DFT results

At the r2SCAN level, Cr1 Se3 Tb1 (Pnma) shows a density of 6.90 g/cm³ and an energy above competing phases of 42 meV/atom.

At the PBEsol level, RbNbBr2Cl4 (P-1) shows a density of 3.38 g/cm³.

According to r2SCAN+rVV10, CsAsS2O8 (P1) has a density of 3.35 g/cm³, an energy above competing phases of 15 meV/atom and a cohesive energy of 4.28 eV/atom.

At the r2SCAN+rVV10 level, Ag1 O4 Re1 (I4₁/a) shows a density of 7.36 g/cm³, an energy above competing phases of -151 meV/atom and a cohesive energy of 5.19 eV/atom. In experiments on it, the density is 6.96 g/cm³.

According to r2SCAN+rVV10, Mg3 N1 Na1 (P6₃/mmc) has a density of 1.86 g/cm³, an energy above competing phases of 311 meV/atom, a cohesive energy of 2.44 eV/atom and a states at Fermi level of 0.28 per eV per atom.

At the LDA level, Ag1 Au1 I2 (C2) shows a density of 8.04 g/cm³.

At the r2SCAN level, Be12 Mo1 (I4/mmm) shows a density of 3.11 g/cm³, a cohesive energy of 4.07 eV/atom and a states at Fermi level of 0.12 per eV per atom. Experiment gives it a density of 3.03 g/cm³ (X-ray density).

According to rev-vdW-DF2, I1 Lu1 O1 (P4/nmm) has a density of 7.73 g/cm³ and an energy above competing phases of -80 meV/atom.

At the r2SCAN level, HfTiN2 (P63/mmc) shows a density of 9.88 g/cm³, an energy above competing phases of 51 meV/atom, a cohesive energy of 7.03 eV/atom and a states at Fermi level of 0.03 per eV per atom.

According to r2SCAN, Al3 Au2 Hf3 Ir1 (P6̄) has a density of 12.48 g/cm³, an energy above competing phases of 53 meV/atom, a cohesive energy of 5.65 eV/atom and a states at Fermi level of 0.35 per eV per atom.

According to r2SCAN, ordered Rb₀.₅Na₀.₅I (R3̄m) has a density of 3.62 g/cm³, an energy above competing phases of 21 meV/atom and a cohesive energy of 2.67 eV/atom.

At the r2SCAN+rVV10 level, Al1 Au1 Cd2 Te4 (I4̄2m) shows a density of 6.23 g/cm³, an energy above competing phases of 41 meV/atom and a cohesive energy of 2.93 eV/atom.